Ag1 Au1 Se2 Sr2 Te4 Y2 in Amm2 by DFT (PBEsol) → longitudinal sound speed in the polycrystalline material 3.507 km/s, polycrystalline transverse sound velocity 1.958 km/s, elastic Debye temperature θD 215.1 K
Cd1 Mg1 S1 Te1 in Pm, +3.6% [001]/[010] shear strain by hybrid DFT (HSE06) → lowest optical phonon frequency at Γ (imaginary shown as negative) 28.82 cm^-1